Calculations on Cs2RbAs2Cl9 [P-3m1] with r²SCAN+rVV10 yield an electron effective mass m<sub>n</sub>* (density of states) of 1.2 m₀, a conduction band effective density of states N<sub>c</sub> at 300 K of 3.1e+19 per cm³, a splitting between the lowest and second-lowest conduction bands of 0.20 eV, a hole mass of 1.2 m₀, a density of states effective mass of holes of 1.7 m₀ and an effective valence band density of states (300 K) of 5.5e+19 per cm³.

With DFT (r2SCAN), we obtain for H4 Mg1 Ni1 Sr1 [P2<sub>1</sub>3] a Ni 3d orbital occupancy per atom of 9.1, an occupied Ni 3d band center relative to the valence band maximum of -1.24 eV, a H 1s orbital occupancy per atom of 1.5 and an occupied H 1s band center relative to the valence band maximum of -4.68 eV.